First-principles data

Formula; Symmetry; Case; Method; Remark; Result
HgPo; No. 152; Cu_Hg, 1 out of 12; PBEsol; -; substitution energy 0.6 eV
LaAuSi; No. 194; La_i (q = 0), supercell of 24 atoms; r²SCAN; -; largest shift of a host atom 0.930 Å
Zn3Sb2(1 0 0); No. 2; 8.4-Å-thick slab; WC; doubtful: it includes the strain energy of another functional's geometry; surface energy 0.4 J/m²
RaAgSF; No. 129; -; PBEsol; -; elastic Debye temperature 222.8 K